Computed values

Q: What does HSE06 give for Ru2Lu5O12 (space group C2/m)?
A: The maximum magnitude of the atomic-sphere moment μ(Ru) is 1.40 μ_B and the maximum magnitude of the atomic-sphere moment μ(O) is 0.23 μ_B.

Q: What does HSE06 give for RuBaO4F (space group P-1)?
A: The maximum magnitude of the atomic-sphere moment μ(Ru) is 0.38 μ_B and the maximum magnitude of the atomic-sphere moment μ(O) is 0.12 μ_B.

Task: estimate the HSE06 result for Cr2MnBiO8 (space group Cmmm).
Answer: maximum magnitude of the atomic-sphere moment μ(Mn) 2.64 μ_B, maximum magnitude of the atomic-sphere moment μ(Cr) 2.33 μ_B and maximum magnitude of the atomic-sphere moment μ(O) 0.36 μ_B

Task: estimate the HSE06 result for calcium nickel nitride (space group P4_2/mmc).
Answer: maximum magnitude of the atomic-sphere moment μ(Ni) 0.73 μ_B and maximum magnitude of the atomic-sphere moment μ(N) 0.30 μ_B